First-principles data

crystal & space group & system & method & carbon–gallium bond distance in the defect center [Å] & total spin magnetic moment [μB] \\
\hline
alpha-Al$_2$O$_3$ & R-3c, rhombohedral & carbon-on-oxygen substitution paired with a gallium-on-aluminum substitution, C1 geometry, q = -1 & r2SCAN & 1.853 & 1 \\